First-principles data

crystal & system & method & remark & Ga 2p3/2 BE (vs. E$_{vac}$ of the adsorbate-free surface, one-point calibration to experiment) [eV] \\
\hline
bare amorphous InGaZnO4 & surface Ga atom (bonded to 4 O, and to F of the adsorbate; 1.9 Å below the adsorbate-free surface's top heavy atom) beside reacted CF2 (split into CF (on Ga and O) and F (on Ga and Zn)), coverage 0.86 per nm² & HSE06 ΔSCF on r²SCAN+rVV10 geometries & its lab check passed, but had no case like this; one small patch, and a learned potential made the glass; its calibration, in a metal, may not carry over; other products may be lower & 1123.93 \\